First-principles data

We ran transition-state theory on r2SCAN+rVV10 (no better than guessing on published processes) on the initial uptake of MoCl5 after the inhibitor CF3COOH (100 Pa; a layer with a one-molecule gap in each cell wherever it stays) on clean Mo(110) vs. amorphous SiO2 with 4.1 OH/nm² (at 10 Pa precursor) (remark: this method missed its lab check on sticking probabilities; first steps on ideal surfaces, not a film's selectivity; one patch of a glass that a learned potential made; the slab has a lower form; this approach missed its lab check on selectivity; uptake on Mo(110) is rough) and found that its log10(R_Mo(110)/R_SiO2) for uptake at 250 °C is 1.0. When AlN (wurtzite), Sc content 27.1% of cation sites (fully relaxed, one Al35Sc13N48 SQS, uniform switching through the layered hexagonal (P6_3/mmc) structure) is calculated with HSE06 on r2SCAN+rVV10 geometries (remark: not checked against measurements), the ferroelectric switching barrier is 105.4 meV per formula unit. When the gas-phase dissociative ionization e⁻ + AlMe(NH2)2 → Al(NH2)2⁺ + CH3 + 2 e⁻ is calculated with ωB97M-V//ωB97X-D3(BJ) (remark: not checked against measurements), the minimum energy thermochemically required for the reaction at 0 K is 10.24 eV. We ran transition-state theory on r2SCAN+rVV10 on the reaction O-H* + Hf(NMe2)4 → O-Hf(NMe2)3* + HNMe2 (Hf(NMe2)4 = tetrakis(dimethylamido)hafnium) at a full inhibitor layer of trimethoxy(phenyl)silane (bound by SiPh(OMe)3 + H* → SiC8H11O2* + CH4O; 2.5 per nm²) on OH-terminated amorphous HfO2 (6.7 OH nm⁻²) (1.19 nm² periodic slab, gas held at 10 Pa) (remark: not checked against measurements; from a constrained structure, not a true saddle; one patch of a glass that a learned potential made; the final products' energy is unknown; with estimated vibrations) and found that its log10 of the net rate per site in s⁻¹ at 150 °C, ignoring competing reactions is -48.6, its log10 of the net rate per site in s⁻¹ at 250 °C, ignoring competing reactions is -40.4 and its log10 of the net rate per site in s⁻¹ at 350 °C, ignoring competing reactions is -34.7. When the gas-phase dissociative ionization e⁻ + Zn(iPr)2 → Zn(iPr)⁺ + iPr + 2 e⁻ is calculated with ωB97M-V//ωB97X-D3(BJ) (remark: not checked against measurements), the minimum energy thermochemically required for the reaction at 0 K is 9.28 eV. When SiH adlayer on the Si-terminated NbSi2 (10-12) facet (periodic surface cell of 1.53 square nanometres) is calculated with RPBE//rev-vdW-DF2 (remark: not checked against measurements; the surface itself rearranges; at best metastable in rev-vdW-DF2), the adlayer formation energy per adsorbate at 15.0/nm², with gaseous SiH4 and H2 as reference states is 0.27 eV. We ran RPBE ΔSCF on r2SCAN+rVV10 geometries on a C atom (in C2H6Al; bonded to 3 H and Al, and to Ru of the surface) of reacted AlHMe2 (split into C2H6Al (on Ru) and H (on Ru)) on pristine RuAl(110) (adsorption density 1.00 nm⁻²) (remark: not checked against measurements; other products may be lower) and found that its core-level C 1s binding-energy shift (relative to C bonded to 3 H and Al in gaseous AlHMe2, after adding the adsorbate-free surface's work function) is -1.47 eV. When Au on Si's site in alpha-quartz SiO2 (P3221) is calculated with r2SCAN (remark: this charge state isn't settled), the nearest-neighbour Au–O distance, charge state 0 is 1.94 Å, the off-center displacement of Au (charge state 0) is 0.16 Å, the nearest-neighbour Au–O distance, charge state -1 is 1.96 Å, the off-center displacement of Au (charge state -1) is 0.12 Å, the nearest-neighbour Au–O distance, charge state -2 is 1.98 Å and the off-center displacement of Au (charge state -2) is 0.85 Å. When gaseous Ni(mmp)2 (mmp: 1-methoxy-2-methyl-2-propoxo) is calculated with PBE0-D3(BJ), the shortest Ni-O distance, centre to ligand is 1.812 Å, the longest center-to-ligand Ni-O distance is 2.097 Å, the partial charge on the central Ni from IAO population analysis is 1.21 e and the net atomic charge of the central nickel atom by Bader partitioning is 1.22 e. When the O atom (of those within 4 Å) whose 1s level changes most at interstitial H (charge -1) in a-InGaZnO (In:Ga:Zn = 2:1:1) is calculated with LAK ΔSCF on r2SCAN geometries (remark: not checked against measurements; a learned potential made the glass; without the cell's charged background, about 0.2 eV higher per unit of positive charge; some sites include a lasting rearrangement of the glass; most sites probably have a lower form), the mean O 1s core-level binding-energy shift over the 3 sites bonded to 1 In, 1 Ga and 1 Zn (relative to the O mean in the defect-free film) is -0.30 eV. When the reaction Rh(EtCp)(chd)(g) + 9/4 CH3CH2OH(g) → Rh(s) + 9/4 CH2CO(g) + 13/2 C2H4(g) (chd: 1,3-cyclohexadiene) is calculated with rev-vdW-DF2 (remark: this method missed its lab check, putting depositions too far uphill), the reaction energy from total electronic energies is 6.53 eV, the Gibbs free energy of reaction at 200 °C and 1 bar partial pressure of each gas is 1.33 eV, the Gibbs free energy of reaction at 300 °C and 1 bar partial pressure of each gas is 0.38 eV and the Gibbs free energy of reaction at 400 °C and 1 bar partial pressure of each gas is -0.56 eV. We ran scalar-relativistic PBE0 on a free pair of neutral sodium and tantalum atoms (lowest state identified, atoms colliding head-on, vs. initial relative kinetic energy) (remark: not checked against measurements; lacks spin-orbit coupling, which matters here) and found that its r_min(E = 1 eV) is 2.150 Å, its r_min(E = 3 eV) is 1.899 Å, its r_min(E = 10 eV) is 1.553 Å, its r_min(E = 30 eV) is 1.276 Å and its r_min(E = 100 eV) is 0.981 Å. We ran PBE0-D3(BJ)//ωB97X-D3(BJ) on gaseous MoHCl3 (name: trichlorohydridomolybdenum) (remark: not checked against measurements) and found that its IP_vert is 9.09 eV, its adiabatic IP is 8.91 eV, its vertical EA is 1.73 eV, its adiabatic electron affinity Eea is 2.41 eV and its VDE (anion) is 3.06 eV. We ran r2SCAN on a Ga atom (bonded to 6 O; 3.77 Å from the defect) at interstitial H (charge -1; as H on metal; nearest metals Ga at 1.6 Å, Ga at 2.1 Å, Ga at 2.8 Å, Ga at 2.8 Å and Ga at 3.5 Å) in amorphous Ga2O3 (remark: such values missed their lab check; a learned potential made the glass; usually not the lowest form at this charge; the sign means little, as η is near 1) and found that its ⁷¹Ga quadrupolar coupling constant C_Q is -18.1 MHz and its electric field gradient asymmetry parameter is 0.97. We ran ωB97M-V//ωB97X-D3(BJ) on the gas-phase dissociative ionization e⁻ + BH2Et → BH2⁺ + C2H5 + 2 e⁻ (remark: not checked against measurements) and found that its minimum energy thermochemically required for the reaction at 0 K is 12.57 eV. When interstitial hydrogen near the interface between amorphous HfO2 and the underlying amorphous InGaZn4O7 (site in a-InGaZn4O7 at 6.4 Å from interface no. 2, bound to 1 O in the +1 state and to 1 Ga in the -1 state) is calculated with HISS (remark: one site in one model; a metastable level in HSE06; the same calculation in HSE06 missed its lab check), the defect level (0/-1) above EV of a-InGaZn4O7 is 2.12 eV. We ran r2SCAN with half a core hole on an O atom (neighbours Ga at 1.86 Å (which has 4 O), Zn at 1.97 Å (4 O), In at 2.06 Å (5 O)) in amorphous In-Ga-Zn oxide (In:Ga:Zn = 1:1:4) (defect-free, quenched sample 1, 1 eV broadening, energy scale calibrated to ZnO's measured peak) (remark: such values missed their lab check; a learned potential made the glass) and found that its photon energy at which the O K-edge absorption cross section first reaches 0.25 Mb is 531.83 eV, its centroid energy of the O K-edge absorption spectrum between 528 and 548 eV is 538.68 eV, its X-ray absorption peak energy Ep (O K edge, 1st of 3 peaks) is 535.0 eV, its E_peak (O K-edge XAS, 2nd of 3 peaks) is 537.4 eV and its energy of the 3rd of 3 peaks in the O K-edge XAS spectrum is 543.4 eV. When the reaction AsH2* + H* → AsH* + H2(g) (elimination from an adsorbed fragment; the group's H leaves with the other site's H) at a threefold atom at the trench's edge and the dimer atom that it bears (Ga-AsH2 and As-H) on otherwise bare β2(2×4)-reconstructed GaAs(001) surface (2.55 nm² simulation cell) is calculated with r2SCAN+rVV10 (remark: not checked against measurements), the Ea is 1.84 eV. When a bilayer of WSSe (S-W-Se from the bottom) on MoSe2 sliding from AbA BaB to AbA CbC stacking (registry given bottom first, anions in caps, strained to a shared lattice constant a) is calculated with rev-vdW-DF2 (remark: not checked against measurements), the lattice parameter a is 3.261 Å, the shift in the vacuum electrostatic potential step, Δ(V_above − V_below) is -16.1 mV and the switchable 2D polarization (half the absolute change in out-of-plane dipole moment per unit area) is 0.071 pC/m. We ran BEEF-vdW on rev-vdW-DF2 geometries on an ordered monolayer of the phosphonic acid C6H7O3P (R-PO(OH)2 → RPO3H* + H*, R = phenyl, H* on a surface anion) on clean Cu2O(111) (3.23 molecules/nm², 1 per cell) (remark: this kind of calculation missed its lab check; such changes were mostly too negative; a non-stoichiometric surface may be more stable; includes a rearrangement of the surface) and found that its surface-dipole contribution to the work function change on coating (vacuum-level step, no band bending) is -0.90 eV. When gaseous AlCl3(NCMe) (NCMe: acetonitrile) is calculated with PBE0-D3(BJ), the dipole moment is 9.94 D, the highest occupied molecular orbital (HOMO) energy is -8.20 eV, the calculated HOMO-LUMO separation is 6.69 eV, the zero-point vibrational energy is 137.0 kJ/mol, the absolute entropy at 298 K (standard state) is 415 J/(mol K) and the harmonic wavenumber of the strongest infrared band is 568 1/cm. When PdSb2 (Pa-3, #205) (r²SCAN geometry) is calculated with LAK + Boltzmann transport with a constant mean free path (remark: the same calculation in r2SCAN missed its lab check), the 295 K Hall concentration (unsigned, from the mean Hall coefficient) is 0.744 ×10²² cm⁻³ and the Hall mobility μH at 295 K per nanometer of mean free path is 2.65 cm²/(V s). We ran LAK on r2SCAN geometries on an O atom (bonded to 2 In and 2 Zn; 3.49 Å from the defect) at interstitial H (charge -1; as a hydroxyl; nearest metals Zn at 2.4 Å, Ga at 2.6 Å, In at 2.6 Å, In at 2.9 Å and Zn at 3.2 Å) in a-InGaZnO4 (remark: such values missed their lab check; a learned potential made the glass; it may ionize in a larger cell; metals trap two of the electrons, and in HSE06 such forms are almost never as stable as charge +1; includes a lasting rearrangement of the glass) and found that its ¹⁷O quadrupolar coupling constant C_Q is 0.79 MHz. When an In atom (bonded to 5 O and 1 H; to 5 O without the defect; 1.92 Å from the defect) at interstitial H (charge -1; as H on metal; nearest metals Zn at 1.7 Å, In at 1.9 Å, Ga at 2.4 Å, Zn at 3.2 Å and In at 3.3 Å) in a-InGaZnO (In:Ga:Zn = 3:1:2) is calculated with LAK on r2SCAN geometries (remark: such values missed their lab check, which had only other elements; a learned potential made the glass; usually not the lowest form at this charge), the ¹¹⁵In quadrupolar coupling constant C_Q is 119 MHz.